First-principles data

polar orthorhombic (Pca21) Hf0.5Zr0.5O2 with Ge on 6.25% of the cation sites and Ti on 6.25% of the cation sites, stress-free, one quasi-random Hf14Zr14Ge2Ti2O64 cell, uniform polarization reversal with oxygen crossing the cation planes, through Pbcm | DFT (LDA) (remark: the same calculation in r2SCAN+rVV10 missed its lab check; real films switch at far lower fields) | E_c (intrinsic, max. path slope, forward): 16.4 MV/cm | theoretical intrinsic coercivity from the steepest slope of the polarization-reversal path, backward: 16.0 MV/cm
cation–anion codoped Pca2₁ HfO2 (Y on 3.12% of cation sites, H on 1.56% of anion sites), fully relaxed at zero stress, one Hf31YO63H special quasirandom structure, uniform switching path that exchanges the polar and spacer layers | r2SCAN+rVV10 (remark: this method missed its lab check; another path to the same state is lower; real films switch at far lower fields) | E_c (intrinsic, max. path slope, forward): 17.7 MV/cm | theoretical intrinsic coercivity from the steepest slope of the polarization-reversal path, backward: 16.2 MV/cm
HfO2:(Y,V) in the polar Pca2₁ phase, on 3.12% and 3.12% of cation sites respectively, stress-free, one Hf30YVO64 SQS, homogeneous ferroelectric reversal along the tetragonal-mediated path | DFT (LDA) (remark: the same calculation in r2SCAN+rVV10 missed its lab check; the tetragonal structure is distorted; real films switch at far lower fields) | E_c (intrinsic, max. path slope, forward): 17.5 MV/cm | theoretical intrinsic coercivity from the steepest slope of the polarization-reversal path, backward: 15.3 MV/cm
Pca2₁ Hf0.75Zr0.25O2 with 6.25% Si on the cation sites, stress-free, single Hf23Zr7Si2O64 special quasirandom structure, collective polarization reversal through the Pbcm intermediate with oxygen crossing the cation planes | DFT (LDA) (remark: the same calculation in r2SCAN+rVV10 missed its lab check; real films switch at far lower fields) | E_c (intrinsic, max. path slope, forward): 21.2 MV/cm | theoretical intrinsic coercivity from the steepest slope of the polarization-reversal path, backward: 21.4 MV/cm
Al0.67Sc0.33N (wurtzite), Y content 16.7% of cation sites, (0001) film, -3% biaxial strain, Al24Sc16Y8N48 SQS cell, homogeneous polarization switching via the h-BN-like structure | DFT (r2SCAN) (remark: the same calculation in r2SCAN+rVV10 missed its lab check; real films switch at far lower fields) | E_c (intrinsic, max. path slope, forward): 42.8 MV/cm | theoretical intrinsic coercivity from the steepest slope of the polarization-reversal path, backward: 42.3 MV/cm
ZrO2:(Si,Ce) in the polar Pca2₁ phase, on 3.12% and 3.12% of cation sites respectively, stress-free, one Zr30SiCeO64 SQS, homogeneous ferroelectric reversal along the tetragonal-mediated path | DFT (r2SCAN) (remark: the same calculation in r2SCAN+rVV10 missed its lab check; probably an upper bound; real films switch at far lower fields) | E_c (intrinsic, max. path slope, forward): 4.1 MV/cm | theoretical intrinsic coercivity from the steepest slope of the polarization-reversal path, backward: 7.2 MV/cm
polar orthorhombic (Pca21) Hf0.5Zr0.5O2 with Ba on 3.12% of the cation sites and compensating vacancies on 1.56% of the O sites, -1% biaxially strained (001) film, disorder represented by a single Zr16Hf15BaO63 SQS, concerted polarization flip, polar and spacer layers exchanging roles | DFT (LDA) (remark: the same calculation in r2SCAN+rVV10 missed its lab check; real films switch at far lower fields) | E_c (intrinsic, max. path slope, forward): 12.1 MV/cm | theoretical intrinsic coercivity from the steepest slope of the polarization-reversal path, backward: 9.9 MV/cm
polar orthorhombic (Pca21) Hf0.5Zr0.5O2 with Ba on 3.12% of the cation sites and Ta on 6.25% of the cation sites, stress-free, one quasi-random Zr15Hf14Ta2BaO64 cell, uniform polarization reversal with the polar and spacer layers swapping roles | DFT (LDA) (remark: the same calculation in r2SCAN+rVV10 missed its lab check; real films switch at far lower fields) | E_c (intrinsic, max. path slope, forward): 12.9 MV/cm | theoretical intrinsic coercivity from the steepest slope of the polarization-reversal path, backward: 13.4 MV/cm